Relaxed structures from a DFT study of Ni(iPr-dad)2 adsorbed on Al-terminated Ni2Al3(10-11)

They can include metastable forms and reference structures, such as a clean host or a free molecule. Learned potentials proposed many of the starting structures, and made any amorphous part.

A slab (Al96C16H32N4Ni49, net moment 0.8 μB), relaxed in rev-vdW-DF2 with the first 80 atoms held:
197
Lattice="14.4624 0 0 -5.5086 13.3723 0 0 0 30" pbc="T T F"
Al 3.022 0.398 6
Al 11.372 2.069 6
Al 5.26 3.741 6
Al -0.852 5.412 6
Al 7.498 7.084 6
Al 1.386 8.755 6
Al 9.737 10.427 6
Al 3.625 12.099 6
Al 5.679 1.039 6.107
Al 8.526 1.554 6.054
Al -0.432 2.711 6.107
Al 2.414 3.226 6.054
Al 7.918 4.382 6.107
Al 10.764 4.897 6.054
Al 1.806 6.054 6.107
Al 4.652 6.569 6.054
Al 10.156 7.725 6.107
Al -1.46 8.24 6.054
Al 4.044 9.397 6.107
Al 6.891 9.912 6.054
Al -2.068 11.068 6.107
Al 0.779 11.583 6.054
Al 6.283 12.74 6.107
Al -5.333 13.255 6.054
Ni 1.365 1.507 7.418
Ni 9.716 3.178 7.418
Ni 3.604 4.85 7.418
Ni -2.508 6.521 7.418
Ni 5.842 8.193 7.418
Ni -0.27 9.864 7.418
Ni 8.081 11.536 7.418
Ni 1.969 13.207 7.418
Ni 10.133 0.478 7.528
Ni 4.022 2.149 7.528
Ni 12.372 3.821 7.528
Ni 6.26 5.492 7.528
Ni 0.148 7.164 7.528
Ni 8.498 8.835 7.528
Ni 2.386 10.507 7.528
Ni -3.725 12.178 7.528
Al 5.819 0.945 8.839
Al -0.292 2.617 8.839
Al 8.058 4.288 8.839
Al 1.946 5.96 8.839
Al 10.296 7.631 8.839
Al 4.184 9.303 8.839
Al -1.928 10.974 8.839
Al 6.423 12.646 8.839
Al 2.973 0.43 8.892
Al 8.477 1.587 8.946
Al 11.324 2.102 8.892
Al 2.365 3.258 8.946
Al 5.212 3.773 8.892
Al 10.716 4.929 8.946
Al -0.9 5.445 8.892
Al 4.604 6.601 8.946
Al 7.45 7.116 8.892
Al -1.508 8.273 8.946
Al 1.338 8.788 8.892
Al 6.843 9.944 8.946
Al 9.689 10.459 8.892
Al 0.73 11.616 8.946
Al 3.577 12.131 8.892
Al -5.381 13.287 8.946
Ni 10.275 0.383 10.257
Ni 4.163 2.054 10.257
Ni 12.514 3.726 10.257
Ni 6.402 5.397 10.257
Ni 0.29 7.069 10.257
Ni 8.64 8.74 10.257
Ni 2.529 10.412 10.257
Ni -3.583 12.083 10.257
Ni 12.932 1.025 10.366
Ni 6.82 2.696 10.366
Ni 0.708 4.368 10.366
Ni 9.058 6.04 10.366
Ni 2.946 7.711 10.366
Ni -3.166 9.383 10.366
Ni 5.185 11.054 10.366
Ni -0.927 12.726 10.366
Al 2.502 3.177 11.647
Al 10.838 4.841 11.646
Al 4.725 6.517 11.636
Al 0.857 11.555 11.645
Al -5.266 13.197 11.634
Al 2.912 0.451 11.743
Al 8.608 1.483 11.706
Al -0.316 2.624 11.704
Al 8.048 4.283 11.697
Al 1.911 5.992 11.724
Al 10.258 7.654 11.736
Al -1.371 8.187 11.653
Al 4.167 9.311 11.704
Al 6.985 9.856 11.653
Al -1.929 10.998 11.715
Al 3.521 12.152 11.735
Al 6.376 12.683 11.748
Al 5.744 0.985 11.795
Al 11.283 2.138 11.771
Al 5.185 3.811 11.782
Al -0.941 5.467 11.777
Al 7.407 7.135 11.775
Al 1.307 8.823 11.786
Al 9.666 10.484 11.783
Ni 13.119 0.89 13.214
Ni 6.948 2.561 13.23
Ni 0.857 4.263 13.175
Ni 9.239 5.917 13.214
Ni 3.139 7.587 13.224
Ni -2.988 9.272 13.19
Ni 5.364 10.941 13.156
Ni 1.272 1.573 13.268
Ni 9.596 3.219 13.305
Ni 3.515 4.908 13.258
Ni -2.588 6.564 13.279
Ni 5.748 8.256 13.289
Ni -0.349 9.932 13.299
Ni 8.021 11.583 13.276
Ni -0.693 12.617 13.302
Ni 1.903 13.288 13.261
Al 3.146 0.529 14.396
Al -0.58 2.778 14.442
Al 2.574 3.122 14.439
Al 7.73 4.48 14.391
Al 11.074 4.65 14.404
Al 5.012 6.307 14.384
Al -1.228 8.086 14.447
Al 3.918 9.519 14.435
Al -2.204 11.176 14.431
Al 1.188 11.358 14.376
Al 3.738 12.223 14.387
Al -4.951 13.027 14.391
Al 11.292 1.934 14.459
Al 5.175 3.59 14.486
Al -0.816 5.431 14.499
Al 1.768 6.076 14.492
Al 7.559 7.149 14.473
Al 10.152 7.733 14.521
Al 1.382 8.698 14.503
Al 7.082 9.787 14.468
Al 9.722 10.347 14.502
Al 6.315 12.715 14.556
Al 8.6 1.499 14.666
Al 5.819 0.964 14.866
H 1.245 12.11 16.465
C 7.905 1.309 16.658
N 6.494 0.832 16.771
H 3.018 1.731 16.805
H 8.655 0.552 16.934
H -1.253 12.812 16.864
H 8.783 5.406 17.023
H 1.284 3.52 17.059
H 6.131 5.7 17.21
H 0.784 1.001 17.3
C 8.163 2.563 17.314
H 9.191 2.952 17.274
C 0.893 12.805 17.284
H 2.924 4.114 17.481
C -0.548 12.43 17.617
H -0.651 11.333 17.65
C 2.634 1.978 17.816
C 2.121 3.421 17.774
N 7.201 3.233 17.882
C 1.507 0.994 18.133
C 8.736 5.237 18.113
Ni 5.629 2.155 18.208
H 2.86 12.496 18.246
H -3.62 13.34 18.243
C 6.219 5.445 18.278
H 9.629 4.67 18.415
C 7.434 4.547 18.515
C 1.788 12.496 18.484
H 5.299 4.927 18.587
H 8.79 6.221 18.6
H -0.836 12.84 18.595
N 3.804 1.917 18.697
H 1.749 3.725 18.766
H 6.315 6.379 18.853
H 1.538 11.496 18.87
H 0.952 1.267 19.043
H 1.591 13.236 19.271
H 7.484 4.351 19.599
C 3.606 1.614 19.977
N 5.891 1.928 20.181
H 7.912 2.339 20.32
H 2.622 1.367 20.379
C 4.748 1.665 20.796
C 7.083 2.14 21.021
H 7.624 0.024 21.227
H 6.518 4.225 21.391
C 7.459 0.908 21.855
H 4.676 1.528 21.88
C 6.906 3.357 21.942
H 8.384 1.107 22.415
H 7.866 3.634 22.403
H 6.671 0.668 22.585
H 6.195 3.131 22.751

A slab (Al96C16H32N4Ni49), relaxed in rev-vdW-DF2 with the first 80 atoms held:
197
Lattice="14.4624 0 0 -5.5086 13.3723 0 0 0 30" pbc="T T F"
Al 3.022 0.398 6
Al 11.372 2.069 6
Al 5.26 3.741 6
Al -0.852 5.412 6
Al 7.498 7.084 6
Al 1.386 8.755 6
Al 9.737 10.427 6
Al 3.625 12.099 6
Al 5.679 1.039 6.107
Al 8.526 1.554 6.054
Al -0.432 2.711 6.107
Al 2.414 3.226 6.054
Al 7.918 4.382 6.107
Al 10.764 4.897 6.054
Al 1.806 6.054 6.107
Al 4.652 6.569 6.054
Al 10.156 7.725 6.107
Al -1.46 8.24 6.054
Al 4.044 9.397 6.107
Al 6.891 9.912 6.054
Al -2.068 11.068 6.107
Al 0.779 11.583 6.054
Al 6.283 12.74 6.107
Al -5.333 13.255 6.054
Ni 1.365 1.507 7.418
Ni 9.716 3.178 7.418
Ni 3.604 4.85 7.418
Ni -2.508 6.521 7.418
Ni 5.842 8.193 7.418
Ni -0.27 9.864 7.418
Ni 8.081 11.536 7.418
Ni 1.969 13.207 7.418
Ni 10.133 0.478 7.528
Ni 4.022 2.149 7.528
Ni 12.372 3.821 7.528
Ni 6.26 5.492 7.528
Ni 0.148 7.164 7.528
Ni 8.498 8.835 7.528
Ni 2.386 10.507 7.528
Ni -3.725 12.178 7.528
Al 5.819 0.945 8.839
Al -0.292 2.617 8.839
Al 8.058 4.288 8.839
Al 1.946 5.96 8.839
Al 10.296 7.631 8.839
Al 4.184 9.303 8.839
Al -1.928 10.974 8.839
Al 6.423 12.646 8.839
Al 2.973 0.43 8.892
Al 8.477 1.587 8.946
Al 11.324 2.102 8.892
Al 2.365 3.258 8.946
Al 5.212 3.773 8.892
Al 10.716 4.929 8.946
Al -0.9 5.445 8.892
Al 4.604 6.601 8.946
Al 7.45 7.116 8.892
Al -1.508 8.273 8.946
Al 1.338 8.788 8.892
Al 6.843 9.944 8.946
Al 9.689 10.459 8.892
Al 0.73 11.616 8.946
Al 3.577 12.131 8.892
Al -5.381 13.287 8.946
Ni 10.275 0.383 10.257
Ni 4.163 2.054 10.257
Ni 12.514 3.726 10.257
Ni 6.402 5.397 10.257
Ni 0.29 7.069 10.257
Ni 8.64 8.74 10.257
Ni 2.529 10.412 10.257
Ni -3.583 12.083 10.257
Ni 12.932 1.025 10.366
Ni 6.82 2.696 10.366
Ni 0.708 4.368 10.366
Ni 9.058 6.04 10.366
Ni 2.946 7.711 10.366
Ni -3.166 9.383 10.366
Ni 5.185 11.054 10.366
Ni -0.927 12.726 10.366
Al 2.477 3.169 11.641
Al 10.805 4.827 11.636
Al 6.976 9.868 11.633
Al 0.856 11.547 11.642
Al -5.257 13.191 11.644
Al 8.628 1.502 11.709
Al -0.311 2.631 11.7
Al 5.138 3.812 11.691
Al 1.895 5.986 11.727
Al 4.744 6.527 11.655
Al 10.291 7.618 11.697
Al -1.371 8.184 11.658
Al 4.17 9.324 11.703
Al -1.96 11.01 11.743
Al 3.52 12.157 11.732
Al 2.925 0.451 11.774
Al 5.787 0.976 11.753
Al 11.289 2.137 11.769
Al 7.974 4.347 11.825
Al -0.955 5.464 11.769
Al 7.426 7.159 11.777
Al 1.303 8.825 11.773
Al 9.662 10.472 11.781
Al 6.369 12.674 11.754
Ni 13.097 0.9 13.172
Ni 6.992 2.597 13.205
Ni 0.894 4.242 13.231
Ni 3.514 4.922 13.23
Ni 3.098 7.621 13.165
Ni -2.994 9.271 13.191
Ni 5.403 10.915 13.218
Ni -0.729 12.618 13.245
Ni 1.261 1.584 13.268
Ni 9.599 3.188 13.315
Ni 9.249 5.867 13.288
Ni -2.606 6.574 13.292
Ni 5.748 8.253 13.27
Ni -0.338 9.927 13.277
Ni 8.031 11.568 13.265
Ni 1.919 13.294 13.267
Al 5.371 3.875 14.31
Al 11.171 4.566 14.327
Al 11.235 1.845 14.438
Al -0.638 2.797 14.418
Al 2.779 3.016 14.391
Al 9.963 7.829 14.385
Al 3.921 9.511 14.438
Al 7.277 9.623 14.388
Al 1.162 11.387 14.377
Al 3.76 12.254 14.379
Al -5.1 13.122 14.439
Al 3.027 0.383 14.47
Al -0.783 5.47 14.466
Al 1.8 6.077 14.511
Al 4.785 6.477 14.468
Al 7.398 6.876 14.453
Al -1.247 8.102 14.452
Al 1.375 8.709 14.495
Al 9.816 10.481 14.5
Al -2.074 11.099 14.526
Al 5.668 1.083 14.584
Al 6.367 12.68 14.568
Al 8.509 1.54 14.78
Al 8.049 4.287 14.897
H 10.324 5.158 16.355
H 3.55 13.054 16.538
C 6.401 1.217 16.608
N 7.863 1.44 16.636
H 5.105 5.209 16.602
H 6.061 0.24 16.973
C 5.596 2.304 17.092
H 10.895 7.423 17.104
H 4.527 2.105 17.243
N 6.096 3.505 17.248
H -1.864 5.479 17.23
C 8.659 0.369 17.337
H 10.428 1.627 17.299
H 3.25 3.799 17.292
Ni 8.032 3.463 17.365
C 10.449 5.329 17.446
H 9.163 7.087 17.399
C 5.244 4.666 17.57
H 12.033 3.846 17.665
C 10.187 6.813 17.692
H 1.738 12.107 17.693
C 11.87 4.92 17.839
C 9.899 0.957 17.996
H 6.951 5.909 18.037
C 3.841 4.319 18.064
N 9.42 4.483 18.092
H 10.594 0.147 18.273
H 3.306 5.248 18.306
C 2.376 12.802 18.261
C 5.97 5.662 18.469
H 5.376 6.586 18.54
H 10.327 7.074 18.753
H 3.097 12.185 18.818
H 9.637 1.54 18.889
H 12.08 5.142 18.895
H 3.86 3.686 18.964
H 1.749 13.335 18.983
C 9.502 4.511 19.427
N 7.734 3.001 19.535
H 6.137 5.269 19.48
H 6.215 1.602 19.618
H 10.251 5.121 19.936
C 8.6 3.74 20.182
C 6.81 2.187 20.342
H 5.234 3.697 20.541
H 8.355 0.681 20.743
C 5.831 3.03 21.171
C 7.559 1.219 21.272
H 8.657 3.779 21.279
H 6.861 0.481 21.695
H 5.143 2.371 21.722
H 6.37 3.645 21.908
H 8.017 1.763 22.112

A slab (Al96C16H32N4Ni49), relaxed in rev-vdW-DF2 with the first 80 atoms held:
197
Lattice="14.4624 0 0 -5.5086 13.3723 0 0 0 30" pbc="T T F"
Al 3.022 0.398 6
Al 11.372 2.069 6
Al 5.26 3.741 6
Al -0.852 5.412 6
Al 7.498 7.084 6
Al 1.386 8.755 6
Al 9.737 10.427 6
Al 3.625 12.099 6
Al 5.679 1.039 6.107
Al 8.526 1.554 6.054
Al -0.432 2.711 6.107
Al 2.414 3.226 6.054
Al 7.918 4.382 6.107
Al 10.764 4.897 6.054
Al 1.806 6.054 6.107
Al 4.652 6.569 6.054
Al 10.156 7.725 6.107
Al -1.46 8.24 6.054
Al 4.044 9.397 6.107
Al 6.891 9.912 6.054
Al -2.068 11.068 6.107
Al 0.779 11.583 6.054
Al 6.283 12.74 6.107
Al -5.333 13.255 6.054
Ni 1.365 1.507 7.418
Ni 9.716 3.178 7.418
Ni 3.604 4.85 7.418
Ni -2.508 6.521 7.418
Ni 5.842 8.193 7.418
Ni -0.27 9.864 7.418
Ni 8.081 11.536 7.418
Ni 1.969 13.207 7.418
Ni 10.133 0.478 7.528
Ni 4.022 2.149 7.528
Ni 12.372 3.821 7.528
Ni 6.26 5.492 7.528
Ni 0.148 7.164 7.528
Ni 8.498 8.835 7.528
Ni 2.386 10.507 7.528
Ni -3.725 12.178 7.528
Al 5.819 0.945 8.839
Al -0.292 2.617 8.839
Al 8.058 4.288 8.839
Al 1.946 5.96 8.839
Al 10.296 7.631 8.839
Al 4.184 9.303 8.839
Al -1.928 10.974 8.839
Al 6.423 12.646 8.839
Al 2.973 0.43 8.892
Al 8.477 1.587 8.946
Al 11.324 2.102 8.892
Al 2.365 3.258 8.946
Al 5.212 3.773 8.892
Al 10.716 4.929 8.946
Al -0.9 5.445 8.892
Al 4.604 6.601 8.946
Al 7.45 7.116 8.892
Al -1.508 8.273 8.946
Al 1.338 8.788 8.892
Al 6.843 9.944 8.946
Al 9.689 10.459 8.892
Al 0.73 11.616 8.946
Al 3.577 12.131 8.892
Al -5.381 13.287 8.946
Ni 10.275 0.383 10.257
Ni 4.163 2.054 10.257
Ni 12.514 3.726 10.257
Ni 6.402 5.397 10.257
Ni 0.29 7.069 10.257
Ni 8.64 8.74 10.257
Ni 2.529 10.412 10.257
Ni -3.583 12.083 10.257
Ni 12.932 1.025 10.366
Ni 6.82 2.696 10.366
Ni 0.708 4.368 10.366
Ni 9.058 6.04 10.366
Ni 2.946 7.711 10.366
Ni -3.166 9.383 10.366
Ni 5.185 11.054 10.366
Ni -0.927 12.726 10.366
Al 8.609 1.506 11.635
Al 2.479 3.165 11.637
Al 10.843 4.834 11.647
Al -1.374 8.196 11.636
Al 6.971 9.877 11.639
Al 0.855 11.517 11.636
Al 5.791 0.961 11.707
Al 8.036 4.302 11.7
Al 1.916 5.965 11.724
Al 4.734 6.512 11.652
Al 10.272 7.652 11.709
Al 4.164 9.333 11.731
Al -1.965 10.997 11.733
Al -5.251 13.201 11.664
Al 2.937 0.459 11.751
Al 11.288 2.125 11.814
Al -0.348 2.651 11.77
Al 5.169 3.795 11.781
Al -0.938 5.487 11.753
Al 7.413 7.149 11.776
Al 1.31 8.804 11.788
Al 9.648 10.481 11.759
Al 3.528 12.151 11.761
Al 6.375 12.682 11.761
Ni 13.09 0.92 13.22
Ni 1.289 1.542 13.245
Ni 6.987 2.574 13.197
Ni 9.229 5.935 13.189
Ni 3.12 7.595 13.201
Ni -2.97 9.255 13.198
Ni -0.736 12.593 13.18
Ni 1.875 13.262 13.246
Ni 9.623 3.239 13.258
Ni 0.882 4.199 13.268
Ni 3.516 4.905 13.287
Ni -2.599 6.581 13.255
Ni 5.76 8.251 13.279
Ni -0.337 9.906 13.286
Ni 5.401 10.964 13.264
Ni 8.019 11.605 13.255
Al 3.025 0.322 14.432
Al 8.8 1.367 14.388
Al 2.73 2.984 14.379
Al 7.846 4.431 14.431
Al 10.993 4.734 14.428
Al -0.898 5.289 14.425
Al 4.906 6.399 14.441
Al -1.152 8.003 14.408
Al 7.233 9.711 14.377
Al 9.805 10.467 14.447
Al 1.076 11.406 14.42
Al 3.684 12.142 14.446
Al 5.592 1.079 14.463
Al 5.284 3.737 14.496
Al 1.69 6.106 14.461
Al 7.508 7.064 14.491
Al 10.08 7.792 14.468
Al 1.423 8.749 14.512
Al 3.982 9.462 14.482
Al -2.079 11.08 14.513
Al -5.111 13.123 14.511
Al 11.37 2.096 14.62
Al -0.41 2.587 14.704
Al 6.361 12.801 14.671
H 9.414 2.899 16.398
H 5.748 10.998 16.435
N -0.528 1.932 16.575
H 1.649 3.878 16.644
N 6.875 12.788 16.614
C 0.045 0.616 16.67
C 8.24 12.842 16.812
H 1.101 0.534 16.96
Ni 11.927 1.496 17.015
H -0.652 4.768 17.054
H 8.785 11.932 17.087
H 2.165 2.271 17.256
H 8.547 4.986 17.333
C 6.153 11.622 17.262
H 7.211 2.752 17.425
H 4.327 12.785 17.403
C 9.362 2.982 17.496
C 1.532 3.148 17.466
H 10.325 4.937 17.478
H 7.775 10.159 17.485
H 8.091 1.225 17.7
C 0.057 2.797 17.674
C 9.388 4.475 17.83
C 8.069 2.299 17.946
C -0.757 4.064 17.897
N 10.57 2.281 18.003
H 12.639 3.835 18.024
C 4.944 12.129 18.038
C 7.028 10.691 18.096
H 1.933 3.628 18.373
H 4.323 11.276 18.355
H -0.03 2.188 18.582
H 6.382 9.925 18.551
H -0.391 4.578 18.799
H 9.301 4.659 18.912
H 7.551 11.221 18.904
H 5.254 12.705 18.92
H 7.9 2.399 19.029
C 10.647 2.295 19.334
N 12.635 0.998 19.446
H 8.777 13.134 19.617
H 9.876 2.806 19.919
C 11.686 1.651 20.053
C 13.621 0.314 20.306
H 0.559 2.002 20.46
H 6.757 12.018 20.733
C 0.027 1.294 21.111
H 11.62 1.717 21.152
C 7.459 12.676 21.261
H 0.776 0.742 21.696
H 8.228 12.051 21.739
H -0.591 1.875 21.813
H 6.903 13.19 22.06

A slab (Al96C16H32N4Ni49), relaxed in rev-vdW-DF2 with the first 80 atoms held:
197
Lattice="14.4624 0 0 -5.5086 13.3723 0 0 0 30" pbc="T T F"
Al 3.022 0.398 6
Al 11.372 2.069 6
Al 5.26 3.741 6
Al -0.852 5.412 6
Al 7.498 7.084 6
Al 1.386 8.755 6
Al 9.737 10.427 6
Al 3.625 12.099 6
Al 5.679 1.039 6.107
Al 8.526 1.554 6.054
Al -0.432 2.711 6.107
Al 2.414 3.226 6.054
Al 7.918 4.382 6.107
Al 10.764 4.897 6.054
Al 1.806 6.054 6.107
Al 4.652 6.569 6.054
Al 10.156 7.725 6.107
Al -1.46 8.24 6.054
Al 4.044 9.397 6.107
Al 6.891 9.912 6.054
Al -2.068 11.068 6.107
Al 0.779 11.583 6.054
Al 6.283 12.74 6.107
Al -5.333 13.255 6.054
Ni 1.365 1.507 7.418
Ni 9.716 3.178 7.418
Ni 3.604 4.85 7.418
Ni -2.508 6.521 7.418
Ni 5.842 8.193 7.418
Ni -0.27 9.864 7.418
Ni 8.081 11.536 7.418
Ni 1.969 13.207 7.418
Ni 10.133 0.478 7.528
Ni 4.022 2.149 7.528
Ni 12.372 3.821 7.528
Ni 6.26 5.492 7.528
Ni 0.148 7.164 7.528
Ni 8.498 8.835 7.528
Ni 2.386 10.507 7.528
Ni -3.725 12.178 7.528
Al 5.819 0.945 8.839
Al -0.292 2.617 8.839
Al 8.058 4.288 8.839
Al 1.946 5.96 8.839
Al 10.296 7.631 8.839
Al 4.184 9.303 8.839
Al -1.928 10.974 8.839
Al 6.423 12.646 8.839
Al 2.973 0.43 8.892
Al 8.477 1.587 8.946
Al 11.324 2.102 8.892
Al 2.365 3.258 8.946
Al 5.212 3.773 8.892
Al 10.716 4.929 8.946
Al -0.9 5.445 8.892
Al 4.604 6.601 8.946
Al 7.45 7.116 8.892
Al -1.508 8.273 8.946
Al 1.338 8.788 8.892
Al 6.843 9.944 8.946
Al 9.689 10.459 8.892
Al 0.73 11.616 8.946
Al 3.577 12.131 8.892
Al -5.381 13.287 8.946
Ni 10.275 0.383 10.257
Ni 4.163 2.054 10.257
Ni 12.514 3.726 10.257
Ni 6.402 5.397 10.257
Ni 0.29 7.069 10.257
Ni 8.64 8.74 10.257
Ni 2.529 10.412 10.257
Ni -3.583 12.083 10.257
Ni 12.932 1.025 10.366
Ni 6.82 2.696 10.366
Ni 0.708 4.368 10.366
Ni 9.058 6.04 10.366
Ni 2.946 7.711 10.366
Ni -3.166 9.383 10.366
Ni 5.185 11.054 10.366
Ni -0.927 12.726 10.366
Al 2.497 3.178 11.635
Al 10.829 4.837 11.637
Al 4.731 6.506 11.647
Al 6.976 9.867 11.636
Al 0.859 11.548 11.639
Al -5.257 13.188 11.636
Al 8.607 1.5 11.664
Al -0.321 2.633 11.707
Al 1.924 5.974 11.7
Al 10.266 7.636 11.724
Al -1.378 8.184 11.652
Al 4.16 9.323 11.709
Al -1.949 11.005 11.73
Al 6.385 12.669 11.733
Al 2.925 0.45 11.76
Al 5.772 0.981 11.761
Al 11.287 2.13 11.751
Al 5.176 3.796 11.814
Al 8.002 4.323 11.77
Al -0.943 5.466 11.781
Al 7.412 7.159 11.753
Al 1.301 8.82 11.776
Al 9.661 10.476 11.788
Al 3.536 12.152 11.759
Ni 13.123 0.892 13.18
Ni 1.271 1.561 13.246
Ni 6.978 2.591 13.219
Ni 9.639 3.213 13.246
Ni 0.875 4.245 13.197
Ni 3.117 7.606 13.189
Ni -2.992 9.266 13.201
Ni 5.381 10.926 13.198
Ni 3.51 4.91 13.258
Ni 9.232 5.87 13.269
Ni -2.596 6.576 13.287
Ni 5.751 8.252 13.255
Ni -0.353 9.922 13.279
Ni 8.013 11.577 13.286
Ni -0.711 12.635 13.263
Ni 1.907 13.276 13.255
Al 3.08 0.441 14.445
Al 11.375 1.993 14.433
Al 2.687 3.038 14.387
Al 11.08 4.655 14.38
Al 1.734 6.102 14.431
Al 4.881 6.405 14.428
Al 7.452 6.96 14.425
Al -1.206 8.07 14.441
Al 7.198 9.674 14.408
Al 1.121 11.382 14.376
Al 3.693 12.138 14.446
Al -5.036 13.077 14.42
Al 8.748 1.421 14.51
Al -0.52 2.75 14.463
Al -0.829 5.409 14.496
Al 10.04 7.777 14.461
Al 1.396 8.736 14.491
Al 3.968 9.463 14.468
Al 9.773 10.42 14.512
Al -2.13 11.133 14.482
Al 6.271 12.751 14.513
Al 5.257 3.767 14.621
Al 5.756 1.099 14.669
Al 7.94 4.257 14.704
H 3.299 4.566 16.397
H -0.368 12.668 16.428
N 6.27 1.083 16.612
N 7.819 3.6 16.575
H 9.998 5.542 16.647
C 8.393 2.284 16.67
C 7.634 1.137 16.812
H 9.449 2.202 16.96
Ni 5.812 3.162 17.016
H 8.18 0.227 17.085
H 7.696 6.436 17.051
H 10.511 3.937 17.266
H 2.433 6.652 17.331
C 0.038 13.288 17.256
H 3.721 1.078 17.402
H 1.095 4.42 17.424
C 3.246 4.649 17.496
C 9.878 4.815 17.471
H 4.21 6.603 17.48
H 1.66 11.823 17.472
H 1.974 2.892 17.698
C 8.402 4.465 17.674
C 3.272 6.141 17.83
C 1.953 3.966 17.945
C 7.588 5.733 17.895
C 4.338 0.421 18.035
N 4.454 3.947 18.003
H 6.521 5.505 18.018
C 0.913 12.352 18.086
H -1.791 12.938 18.35
H 10.275 5.298 18.378
H 0.267 11.584 18.537
H 8.311 3.857 18.583
H 7.953 6.247 18.797
H 4.648 0.995 18.917
H 3.184 6.326 18.912
H 1.436 12.876 18.897
H 1.784 4.065 19.028
C 4.531 3.962 19.334
N 6.517 2.662 19.44
H 8.165 1.421 19.605
H 3.761 4.472 19.919
C 5.571 3.316 20.05
C 7.503 1.973 20.297
H 8.911 3.655 20.453
H 6.144 0.307 20.72
C 8.375 2.949 21.102
H 5.507 3.38 21.149
C 6.848 0.962 21.249
H 7.616 0.333 21.724
H 9.123 2.391 21.687
H 7.761 3.531 21.806
H 6.295 1.475 22.05
